DFT results

ordered AgGe0.5Si0.5Te2 (Fmm2, no. 42) / r2SCAN meta-GGA / density of states within about 0.4 eV of the Fermi level 0.076 states/eV per atom / shear modulus (Hill average) 13.78 GPa / Young's modulus (Hill average) 36.81 GPa / Poisson's ratio (Hill average) 0.335
ZnCdMgS3 (P6_3mc, no. 186) / HSE06 hybrid DFT / lattice constant a 4.000 Å / lattice constant c 19.63 Å / density 3.642 g/cm³ / mean distance to the nearest neighbour 2.416 Å / shortest distance between two atoms 2.343 Å
perovskite InBiO3 (Pna2_1, no. 33), (0 1 0) surface, film thickness 8.4 Å / DFT (PBEsol) / electron affinity 3.26 eV
In8AuY2 (Cmmm, no. 65), neutral Y-on-In antisite defect (Y_In) (site 3 of 3), supercell size: 33 atoms / DFT-LDA / density of states within about 0.4 eV of the Fermi level 0.429 states/eV per atom